bare Ru(0001) slab, reaction Hf(NEtMe)4 → C12H31HfN4* + H* (by C-H scission; Hf(NEtMe)4 = tetrakis(ethylmethylamido)hafnium) at a full inhibitor layer of 3-hexyne (bound by hexyne → C6H9* + ½ H2; 3.2 per nm²), 10 Pa gas pressure, 1.57 nm² cell
functional: transition-state theory on r2SCAN+rVV10
remark: not checked against measurements; with estimated vibrations
Arrhenius activation energy E$_a$ with the adsorbed state as initial state, T = 250 °C: 1.76 eV
log10 of the prefactor of the reaction from the adsorbed state in s⁻¹ at 250 °C: 9.7
log10 of the surface reaction rate constant relative to the adsorbed state, k in s⁻¹, T = 250 °C: -7.2
decadic logarithm of the reverse reaction rate constant, k in s⁻¹, at 250 °C: 6.3
log10 of the reactive sticking coefficient at 250 °C: -20.6

bare Cu(111) slab, reaction Ru(tmm)(CO)3 → Ru(tmm)(CO)2* + CO* (Ru(tmm)(CO)3 = tricarbonyl(trimethylenemethane)ruthenium) at a full inhibitor layer of 1-hexyne (bound by BuCCH → C6H9* + ½ H2; 6.1 per nm²), less one molecule per cell,, 10 Pa gas pressure, 1.48 nm² cell
functional: transition-state theory on r2SCAN+rVV10
remark: not checked against measurements; from a constrained structure, not a true saddle; the inhibitors move aside, over an unknown barrier; the top may be a constrained point on the way into the layer; with estimated vibrations
Arrhenius activation energy E$_a$ with the adsorbed state as initial state, T = 250 °C: 1.63 eV
log10 of the prefactor of the reaction from the adsorbed state in s⁻¹ at 250 °C: 12.1
log10 of the surface reaction rate constant relative to the adsorbed state, k in s⁻¹, T = 250 °C: -3.6
decadic logarithm of the reverse reaction rate constant, k in s⁻¹, at 250 °C: 0.4
log10 of the site-normalised forward rate (s⁻¹) at 250 °C, reverse step neglected: -13.4

amorphous HfO2 with 6.7 OH per nm², reaction OH* + benzotriazole → C6H4N3* + H2O, 1.19 nm² cell, gas at 10 Pa
functional: transition-state theory on rev-vdW-DF2//r2SCAN+rVV10
remark: this method missed its lab check on sticking probabilities; a lower path may exist; one patch of a glass that a learned potential made; other bonds change too
Arrhenius activation energy E$_a$ with the adsorbed state as initial state, T = 250 °C: 0.29 eV
log10 of the surface reaction rate constant relative to the adsorbed state, k in s⁻¹, T = 250 °C: 10.5
log10 of the site-normalised forward rate (s⁻¹) at 250 °C, reverse step neglected: 4.3

amorphous Ta$_2$O$_5$ with 4.7 OH per 100 Å² of surface, reaction Ru(tmm)(CO)3 → Ru(tmm)(CO)2* + CO (Ru(tmm)(CO)3 = tricarbonyl(trimethylenemethane)ruthenium) at a full inhibitor layer of butanethiol (bound by BuSH + OH* → C4H9S* + H2O; 3.1 per nm²), 10 Pa gas pressure, 1.27 nm² cell
functional: transition-state theory on rev-vdW-DF2//r2SCAN+rVV10
remark: not checked against measurements; from a constrained structure, not a true saddle; one patch of a glass that a learned potential made; the slab has a lower form; with estimated vibrations
Arrhenius activation energy E$_a$ with the adsorbed state as initial state, T = 250 °C: 1.73 eV
log10 of the surface reaction rate constant relative to the adsorbed state, k in s⁻¹, T = 250 °C: -3.9
decadic logarithm of the reverse reaction rate constant, k in s⁻¹, at 250 °C: 11.9
log10 of the reactive sticking coefficient at 250 °C: -17.2